DFT results

According to PBEsol on r²SCAN+rVV10 geometries, a slab model of the orthorhombic Pca21 ZrO2 (001) surface (free-standing, 6 cation layers) (polar along c, 1×2 in-plane supercell, 2 ion pairs adsorbed (OH⁻ on the positive side, H⁺ on the negative side), 2 substitutional neodymium on zirconium sites and 1 oxygen vacancy per 53 Å² supercell, dopants in the cation plane nearest the negative polar surface) (remark: the same calculation in r2SCAN+rVV10 missed its lab check; includes a rearrangement of a face with the dopants in the middle) has an E_seg relative to the middle of the film (negative means favorable) of -0.439 eV per Nd.